Calculations on tetragonal Cd7Si (P4/mmm, No. 123) (uniaxial strain ε = +1% along [001]) with DFT (PBEsol) (remark: doubtful: the k-mesh, or the interpolation on it, may be too coarse) yield an E_strained − E_unstrained of 0.301 meV/atom.

Calculations on AlIn3O6 (R3) (-1.6% biaxial strain in the (11-20) plane) with SevenNet-l3i5 (machine-learned potential) yield an E_strained − E_unstrained of 5.110 meV/atom and a half-trace of the in-plane stress tensor (compression negative) of -4.373 GPa.

Calculations on Ta2NbGe6 (C222) (+3% biaxial strain in the (010) plane, other dimensions held) with PET-OMat-S (machine-learned potential) yield an E_strained − E_unstrained of 32.23 meV/atom and a half-trace of the in-plane stress tensor (compression negative) of 9.700 GPa.

With DFT (PBE), we obtain for AlAs (aluminum arsenide) ((001) biaxial strain, ε = -4.5%) an E_strained − E_unstrained of 35.09 meV/atom and a half-trace of the in-plane stress tensor (compression negative) of -5.556 GPa.

With MACE-MPA-0 (machine-learned potential), we obtain for hexagonal MnSe (manganese selenide) (P6_3/mmc, No. 194) ((11-20) biaxial strain, ε = +2.4%) (remark: not the ground state) an E_strained − E_unstrained of 6.806 meV/atom and a half-trace of the in-plane stress tensor (compression negative) of 2.238 GPa.

Calculations on wurtzite cadmium sulfide (P6_3mc, No. 186) (uniaxial strain ε = -2.4% along [0001]) with DFT (PBEsol) yield an E_strained − E_unstrained of 2.837 meV/atom and a σ (uniaxial, tension positive) of -1.510 GPa.

With PET-MAD-S 1.6 (machine-learned potential), we obtain for Al2NP (P3m1) (+2.4% biaxial strain in the (10-10) plane) an E_strained − E_unstrained of 13.56 meV/atom and a half-trace of the in-plane stress tensor (compression negative) of 5.903 GPa.

Calculations on monoclinic W4SSe6Te (Cm, No. 8) ((100) biaxial strain, ε = -0.75%) with PET-OMat-S+D3(BJ) (machine-learned potential) yield an E_strained − E_unstrained of 1.516 meV/atom and a half-trace of the in-plane stress tensor (compression negative) of -1.630 GPa.

With DFT (PBE), we obtain for tetragonal InGa2Al5N8 (P-42m, No. 111) ((001) biaxial strain, ε = -1.5%) an E_strained − E_unstrained of 4.269 meV/atom and a half-trace of the in-plane stress tensor (compression negative) of -3.913 GPa.

Calculations on α-Zn3P2 (P42/nmc) (+0.8% uniaxial strain along [100]) with DFT (PBE) yield an E_strained − E_unstrained of 0.301 meV/atom and a σ (uniaxial, tension positive) of 0.789 GPa.

With PET-OMAD-S (machine-learned potential), we obtain for monoclinic In5GaAs6 (Pm, No. 6) (+1.5% (010) biaxial strain, out-of-plane dimension fixed) an E_strained − E_unstrained of 4.924 meV/atom and a half-trace of the in-plane stress tensor (compression negative) of 1.841 GPa.

Calculations on orthorhombic Hg2Zn3SeTe4 (Imm2, No. 44) ((001) biaxial strain, ε = +1.5%) with DFT-LDA (remark: doubtful) yield an E_strained − E_unstrained of 1.957 meV/atom.